Calculated properties

- PdAg2F (P-6m2): r2SCAN meta-GGA CIELAB lightness L* 68, CIELAB a* 2, CIE 1976 b* coordinate 8, C* (CIELAB color) 8